Calculated properties

compound, system, method, longest Hf bond length in the first coordination shell [Å], strain component in the direction normal to (001) [%]
monoclinic HfO₂, (001) in-plane biaxial strain of -1.5%, PBEsol, 2.245, 1.488